Simulation summary

crystal; case; functional; remark; Bader charge of Ni at the migration saddle point [e]; total spin moment at the transition state (TS) of the hop [Bohr magnetons]; d_NN(Ni) at the migration transition state [Å]; strain energy of the glass at the transition state of migration [eV]
an extra Ni atom in amorphous SrTiO3; charge +2, mean over cells; r2SCAN meta-GGA; a learned potential made the glass; 1.17; 2; 1.88; 3.49